Calculated properties

cubic strontium metagermanate
functional: DFT (r2SCAN)
average volume of strontium atoms by Bader partitioning: 14.5 Å3
average volume of germanium atoms by Bader partitioning: 5.9 Å3
average volume of oxygen atoms by Bader partitioning: 11.5 Å3

CaPt3O4 (space group Pm-3n)
functional: DFT (r2SCAN)
average volume of calcium atoms by Bader partitioning: 11.0 Å3
average volume of platinum atoms by Bader partitioning: 16.0 Å3
average volume of oxygen atoms by Bader partitioning: 9.7 Å3

C2H5N9Te (space group P2_1/c)
functional: r2SCAN+rVV10
average volume of carbon atoms by Bader partitioning: 10.2 Å3
average volume of hydrogen atoms by Bader partitioning: 6.4 Å3
average volume of nitrogen atoms by Bader partitioning: 13.8 Å3
average volume of tellurium atoms by Bader partitioning: 19.4 Å3

Al9BaPd2 (space group P6/mmm)
functional: DFT (r2SCAN)
average volume of barium atoms by Bader partitioning: 28.0 Å3
average volume of palladium atoms by Bader partitioning: 36.1 Å3
average volume of aluminum atoms by Bader partitioning: 14.8 Å3

Au2CeCs2Se4 (space group C2/m)
functional: r2SCAN+rVV10
average volume of cesium atoms by Bader partitioning: 36.8 Å3
average volume of cerium atoms by Bader partitioning: 19.3 Å3
average volume of gold atoms by Bader partitioning: 24.1 Å3
average volume of selenium atoms by Bader partitioning: 31.5 Å3

CuNbNi (space group Imm2)
functional: DFT (r2SCAN)
average volume of niobium atoms by Bader partitioning: 13.7 Å3
average volume of nickel atoms by Bader partitioning: 13.1 Å3
average volume of copper atoms by Bader partitioning: 12.8 Å3

C11H16O2 (space group P2_1)
functional: r2SCAN+rVV10
average volume of carbon atoms by Bader partitioning: 8.5 Å3
average volume of hydrogen atoms by Bader partitioning: 6.3 Å3
average volume of oxygen atoms by Bader partitioning: 18.3 Å3

Cu8In3Sn (space group P3m1)
functional: DFT (r2SCAN)
average volume of copper atoms by Bader partitioning: 13.1 Å3
average volume of indium atoms by Bader partitioning: 17.8 Å3
average volume of tin atoms by Bader partitioning: 19.8 Å3

Bi6Ni2Pt (space group P-31m)
functional: r2SCAN+rVV10
average volume of nickel atoms by Bader partitioning: 14.6 Å3
average volume of platinum atoms by Bader partitioning: 25.0 Å3
average volume of bismuth atoms by Bader partitioning: 27.9 Å3

AlNiRhY2 (space group Imm2)
functional: DFT (r2SCAN)
average volume of yttrium atoms by Bader partitioning: 16.0 Å3
average volume of nickel atoms by Bader partitioning: 22.2 Å3
average volume of rhodium atoms by Bader partitioning: 27.8 Å3
average volume of aluminum atoms by Bader partitioning: 14.9 Å3

AcMnSe3Tl (space group P2_1/m)
functional: r2SCAN+rVV10
average volume of thallium atoms by Bader partitioning: 31.6 Å3
average volume of manganese atoms by Bader partitioning: 14.5 Å3
average volume of actinium atoms by Bader partitioning: 26.2 Å3
average volume of selenium atoms by Bader partitioning: 37.4 Å3

GeNiRhTi (space group I-4m2)
functional: DFT (r2SCAN)
average volume of titanium atoms by Bader partitioning: 9.2 Å3
average volume of nickel atoms by Bader partitioning: 12.3 Å3
average volume of rhodium atoms by Bader partitioning: 17.2 Å3
average volume of germanium atoms by Bader partitioning: 14.8 Å3

BeCaCl5K (space group C2/c)
functional: r2SCAN+rVV10
average volume of potassium atoms by Bader partitioning: 22.1 Å3
average volume of calcium atoms by Bader partitioning: 13.1 Å3
average volume of beryllium atoms by Bader partitioning: 1.9 Å3
average volume of chlorine atoms by Bader partitioning: 34.4 Å3

Cl6CsNaPb (space group P312)
functional: r2SCAN+rVV10
average volume of cesium atoms by Bader partitioning: 39.1 Å3
average volume of sodium atoms by Bader partitioning: 9.0 Å3
average volume of lead atoms by Bader partitioning: 16.4 Å3
average volume of chlorine atoms by Bader partitioning: 35.1 Å3

ordered Cs0.5K0.5Au2P (space group I-4m2)
functional: r2SCAN+rVV10
average volume of cesium atoms by Bader partitioning: 40.5 Å3
average volume of potassium atoms by Bader partitioning: 26.0 Å3
average volume of gold atoms by Bader partitioning: 33.0 Å3
average volume of phosphorus atoms by Bader partitioning: 23.3 Å3

NiOsSb2Ti2 (space group I-42d)
functional: DFT (r2SCAN)
average volume of titanium atoms by Bader partitioning: 11.0 Å3
average volume of nickel atoms by Bader partitioning: 16.2 Å3
average volume of osmium atoms by Bader partitioning: 23.9 Å3
average volume of antimony atoms by Bader partitioning: 24.0 Å3